First-principles data

SnPbGe4 (space group Imm2) | r²SCAN | softest optical mode frequency at q = 0 (negative if unstable) 34.66 cm⁻¹
intermetallic Ag₂InSn (space group Amm2, #38) | SevenNet-l3i5 (machine-learned potential) | softest optical mode frequency at q = 0 (negative if unstable) 36.93 cm⁻¹
VPt2Se4Te2 (space group C2/m) | rVV10 | softest optical mode frequency at q = 0 (negative if unstable) -70.12 cm⁻¹
intermetallic Pt₂CuAl (space group I4/mmm, #139) | HSE | softest optical mode frequency at q = 0 (negative if unstable) 100.4 cm⁻¹
B1 ZrN, -1.6% (111) biaxial strain | AM05 | softest optical mode frequency at q = 0 (negative if unstable) 512.5 cm⁻¹
Hf2Ge (space group I4/mcm) | r²SCAN | softest optical mode frequency at q = 0 (negative if unstable) 93.26 cm⁻¹
strontium titanium tin oxide (Sr₃Ti₂SnO₉) (space group P3̄m1, #164), uniaxially strained by -1.2% along [112̄0] | r²SCAN | softest optical mode frequency at q = 0 (negative if unstable) 58.76 cm⁻¹ | relative permittivity ε_r (electronic contribution, averaged over directions) 4.827 | mean long-wavelength refractive index 2.197
magnesium manganese mercury selenide (Mg₃Mn₂HgSe₆) (space group P3m1, #156) | MACE-MPA-0 (machine-learned potential) (remark: not the ground state) | softest optical mode frequency at q = 0 (negative if unstable) 20.79 cm⁻¹